First-principles data

crystal  space group  system  method  remark  result
GeNiPd (100)  P4/nmm  3.6 Å thick film  r²SCAN  doubtful  DOS near EF (about ±0.2 eV) 0.362 states/eV per atom
L10 FeNi (110)  -  3.5 Å thick film  PBEsol  -  DOS near EF (about ±0.2 eV) 1.032 states/eV per atom; spin polarization ratio near the Fermi energy -65.88 %; maximum local spin moment 2.840 Bohr magnetons
NiSi (nickel monosilicide)  -  slab model of the (001) surface, ~8 Å thick, outermost Ni replaced by Pd  r2SCAN+SOC  -  DOS near EF (about ±0.2 eV) 0.393 states/eV per atom
D022 tantalum trialuminide (100)  I4/mmm  3.9 Å thick film  PBE  -  DOS near EF (about ±0.2 eV) 1.016 states/eV per atom
CuRu2Ti (110)  P4/mmm  8.7 Å thick film  r²SCAN  -  DOS near EF (about ±0.2 eV) 1.060 states/eV per atom
VNbS4  Cmmm  (010) surface, 16.6 Å film  vdW-DF-cx  -  DOS near EF (about ±0.2 eV) 0.606 states/eV per atom
TaNbC2  R-3m  (11-20) surface, 9.4 Å film  PBE  -  DOS near EF (about ±0.2 eV) 0.398 states/eV per atom
VMo4  Fmmm  (010) surface, 4.4 Å film  vdW-DF-cx  -  DOS near EF (about ±0.2 eV) 1.086 states/eV per atom
tetragonal WSi2  I4/mmm  (110) surface, 11.4 Å film  PBE  -  DOS near EF (about ±0.2 eV) 0.509 states/eV per atom
vanadium dioxide(R)  -  -  PBE  -  DOS near EF (about ±0.2 eV) 0.509 states/eV per atom; spin polarization ratio near the Fermi energy 96.30 %; maximum local spin moment 0.833 Bohr magnetons
IrPtAu2  P-6m2  (11-20) surface, 8.3 Å film  PBE  doubtful  DOS near EF (about ±0.2 eV) 1.119 states/eV per atom
SnP3  R-3m  (10-11) surface, 5.4 Å film  PBEsol  -  DOS near EF (about ±0.2 eV) 0.267 states/eV per atom
B1 indium nitride (001)  -  11.6 Å thick film  PBEsol  doubtful  DOS near EF (about ±0.2 eV) 0.072 states/eV per atom
Al8KY  C2/m  -  LDA  -  DOS near EF (about ±0.2 eV) 0.290 states/eV per atom
ordered PdGe0.5Si0.5  Pmn21  -  PBEsol  -  DOS near EF (about ±0.2 eV) 0.288 states/eV per atom
Hf6CN5  C2/m  (100) surface, 6.8 Å film  PBEsol  -  DOS near EF (about ±0.2 eV) 0.292 states/eV per atom
hcp cobalt (0001)  P63/mmc  17.8 Å thick film  WC  -  DOS near EF (about ±0.2 eV) 0.858 states/eV per atom; spin polarization ratio near the Fermi energy -62.58 %; maximum local spin moment 1.729 Bohr magnetons
C6Ta5V (100)  C2/m  19.8 Å thick film  PBEsol  -  DOS near EF (about ±0.2 eV) 0.311 states/eV per atom
TaMoS4  Pm  sheet, 2 layers  PBE+D3(BJ)  -  DOS near EF (about ±0.2 eV) 0.438 states/eV per atom
bcc molybdenum (110)  -  6.6 Å thick film  r²SCAN  -  DOS near EF (about ±0.2 eV) 0.924 states/eV per atom
hcp iridium (10-10)  P63/mmc  7.1 Å thick film  r2SCAN+rVV10  -  DOS near EF (about ±0.2 eV) 1.351 states/eV per atom
TaVC2  P4/mmm  (110) surface, 6.5 Å film  WC  -  DOS near EF (about ±0.2 eV) 0.635 states/eV per atom
IrIn2  Fddd  (010) surface, 5.0 Å film  PBEsol  -  DOS near EF (about ±0.2 eV) 0.545 states/eV per atom
β-MoGe2  I4/mmm  (110) surface, 11.8 Å film  r²SCAN  -  DOS near EF (about ±0.2 eV) 0.617 states/eV per atom